Simulation summary

Calculations on V_N in wurtzite GaN (No. 186) (+3 charge state, 1 × 10²⁰ defects per cm³, excluding scattering by free carriers, isotropic average) with PBEsol (partly with r2SCAN force constants) + T-matrix and Boltzmann transport (remark: the same calculation in r2SCAN missed its lab check on dopants that give free carriers; the defect's scattering is probably a little low; a lower structure may have been missed; this charge state may not be the stable one) yield a relative reduction in κ_ph (300 K) of 60 % and a Δ(1/κ) at 300 K of 6.6 m K/kW.

Calculations on H at an interstitial site (H_i) in cubic AlSb (defect charge -1, concentration 1e20 cm⁻³, carrier-phonon scattering not included) with PBEsol (partly with r2SCAN force constants) + T-matrix and Boltzmann transport (remark: the same calculation in r2SCAN missed its lab check on dopants that give free carriers; the defect's scattering is probably a little low) yield a relative reduction in κ_ph (300 K) of 43 % and a Δ(1/κ) at 300 K of 18 m K/kW.

Calculations on a substitutional Pb impurity (Pb_Ge) in diamond-cubic Ge (No. 227) (with 1 × 10²⁰ cm⁻³ of charge-neutral defects) with HSE06 (partly with r2SCAN force constants) + T-matrix and Boltzmann transport (remark: the same calculation in r2SCAN missed its lab check) yield a relative reduction in κ_ph (300 K) of 41 % and a Δ(1/κ) at 300 K of 11 m K/kW.

Calculations on an As atom occupying a B lattice site (As_B) in zincblende BP (with 1 × 10²⁰ cm⁻³ of charge-neutral defects) with r2SCAN + T-matrix and Boltzmann transport (remark: this method missed its lab check; rough, as its electronic state depends on the k-points) yield a relative reduction in κ_ph (300 K) of 72 % and a Δ(1/κ) at 300 K of 5.3 m K/kW.